Simulation summary

| Formula | Case | Functional | Remark | Result |
|---|---|---|---|---|
| a-In–Ga–Zn–O with cation ratio In:Ga:Zn = 10:1:1 | mean spectrum of 8 random O atoms, defect-free, quenched sample 1, 1 eV broadening, energy scale calibrated to ZnO's measured peak | r2SCAN with a full core hole | not checked against measurements; a learned potential made the glass | O K-edge absorption cross section at the 1st of 2 peaks 0.98 Mb; σ<sub>abs</sub> at O K-edge peak 2 of 2 0.75 Mb |
| amorphous indium gallium oxide with an atomic In:Ga ratio of 3:1 | O atom (neighbours In at 2.13 Å (which has 5 O), In at 2.16 Å (6 O), In at 2.22 Å (5 O), In at 2.31 Å (6 O)), defect-free, quenched sample 3, 1 eV broadening, energy scale calibrated to ZnO's measured peak | LAK with a full core hole on r2SCAN geometries | not checked against measurements; a learned potential made the glass | O K-edge absorption cross section at the 1st of 3 peaks 1.47 Mb; σ<sub>abs</sub> at O K-edge peak 2 of 3 0.63 Mb; absolute height of the 3rd of 3 oxygen K-edge absorption peaks 0.38 Mb |
| amorphous InGaZnO4 of low density (4.75 g/cm³) | O atom (neighbours Ga at 1.80 Å (which has 4 O), Zn at 1.91 Å (4 O), In at 2.10 Å (5 O)), defect-free, quenched sample 2, 1 eV broadening, energy scale calibrated to ZnO's measured peak | r2SCAN with a full core hole | not checked against measurements; a learned potential made the glass | O K-edge absorption cross section at the 1st of 3 peaks 0.96 Mb; σ<sub>abs</sub> at O K-edge peak 2 of 3 0.94 Mb; absolute height of the 3rd of 3 oxygen K-edge absorption peaks 0.46 Mb |
| a-In–Ga–Zn–O with cation ratio In:Ga:Zn = 2:1:1 | O atom (neighbours Ga at 1.91 Å (which has 5 O), In at 2.05 Å (5 O), In at 2.25 Å (6 O), In at 2.36 Å (6 O)), defect-free, quenched sample 3, 1 eV broadening, energy scale calibrated to ZnO's measured peak | LAK with a full core hole on r2SCAN geometries | not checked against measurements; a learned potential made the glass | O K-edge absorption cross section at the 1st of 4 peaks 0.70 Mb; σ<sub>abs</sub> at O K-edge peak 2 of 4 0.66 Mb; absolute height of the 3rd of 4 oxygen K-edge absorption peaks 0.87 Mb; maximum cross-section of the 4th of 4 peaks in the O K-edge absorption spectrum 0.39 Mb |
| a-In–Ga–Zn–O with cation ratio In:Ga:Zn = 4:1:1 | O atom (neighbours In at 2.09 Å (which has 4 O), Zn at 2.22 Å (5 O), In at 2.22 Å (5 O), In at 2.28 Å (6 O)), defect-free, quenched sample 4, 1 eV broadening, energy scale calibrated to ZnO's measured peak | LAK with a full core hole on r2SCAN geometries | not checked against measurements; a learned potential made the glass | O K-edge absorption cross section at the 1st of 2 peaks 1.20 Mb; σ<sub>abs</sub> at O K-edge peak 2 of 2 0.33 Mb |
| a-In–Ga–Zn–O with cation ratio In:Ga:Zn = 4:2:3 | O atom (neighbours Zn at 1.95 Å (which has 5 O), In at 2.04 Å (5 O), In at 2.12 Å (6 O); 2.78 Å from the defect) at an O vacancy (charge 0; the missing O was bonded to 4 In; nearest metals In at 2.2 Å, In at 2.2 Å, In at 2.4 Å, In at 2.4 Å and In at 3.1 Å), 1 eV broadening, energy scale calibrated to ZnO's measured peak | r2SCAN with half a core hole | not checked against measurements; a learned potential made the glass | O K-edge absorption cross section at the 1st of 4 peaks 0.92 Mb; σ<sub>abs</sub> at O K-edge peak 2 of 4 0.81 Mb; absolute height of the 3rd of 4 oxygen K-edge absorption peaks 0.87 Mb; maximum cross-section of the 4th of 4 peaks in the O K-edge absorption spectrum 0.59 Mb |
| a-In–Ga–Zn–O with cation ratio In:Ga:Zn = 2:2:1 | O atom (of a hydroxyl; neighbours Ga at 1.99 Å (which has 4 O), In at 2.24 Å (6 O), In at 2.25 Å (6 O); H at 0.988 Å; 0.99 Å from the defect) at interstitial H (charge +1; as a hydroxyl; nearest metals In at 2.6 Å, Ga at 2.6 Å, In at 2.7 Å, Ga at 2.7 Å and Ga at 3.0 Å), 1 eV broadening, energy scale calibrated to ZnO's measured peak | r2SCAN with a full core hole | not checked against measurements; a learned potential made the glass | O K-edge absorption cross section at the 1st of 2 peaks 1.17 Mb; σ<sub>abs</sub> at O K-edge peak 2 of 2 1.11 Mb |
| a-In–Ga–Zn–O with cation ratio In:Ga:Zn = 1:1:2 | O atom (neighbours Ga at 1.84 Å (which has 4 O), Zn at 2.06 Å (5 O), Zn at 2.08 Å (5 O), Zn at 2.15 Å (4 O)), defect-free, quenched sample 3, 1 eV broadening, energy scale calibrated to ZnO's measured peak | LAK with a full core hole on r2SCAN geometries | not checked against measurements; a learned potential made the glass | O K-edge absorption cross section at the 1st of 2 peaks 1.13 Mb; σ<sub>abs</sub> at O K-edge peak 2 of 2 0.63 Mb |